First-principles data

Ba₃Sc₂S₆ [I4/mmm] was studied in r²SCAN+rVV10, where its hole mass (in the ab plane) equals 0.44 m_e.

Within r²SCAN + SOC, NaRhSeS [R3m] is found to have a r2SCAN gap with the coupling of 0.92 eV.